{"compound": "In3GaAl3N7", "space_group": "Cm", "system": "neutral N interstitial, 42-atom cell, from the pure elements", "method": "r2SCAN", "energy of formation [eV]": 3.71}
{"compound": "Na3Ba3PBi2", "space_group": "#157", "system": "neutral barium vacancy defect, 27-atom cell, from the pure elements", "method": "PBEsol", "energy of formation [eV]": 3.47}